Computed values

- cubic indium (No. 217): DFT-LDA (remark: doubtful) density of states within about 0.4 eV of the Fermi level 0.455 states/eV per atom
- monoclinic ordered Hf₀.₈Zr₀.₂Se₂ (No. 12), 2D slab, 2L: DFT-LDA (remark: doubtful) mean electron mass 0.36 m_e